First-principles data

Crystal & Symmetry & Method & Stiffness coefficient c$_{45}$ [GPa] & Stiffness coefficient c$_{46}$ [GPa] & Stiffness coefficient c$_{56}$ [GPa] \\
\hline
CoAs$_2$Te$_2$O$_{10}$ & P$\bar{1}$ & r2SCAN+U & -8.3 & -4.8 & 6.6 \\